Simulation summary

IrGa$_{2}$O$_{6}$ (space group Pnnm, #58)
functional: r2SCAN meta-GGA
volume: 10.7 Å³/atom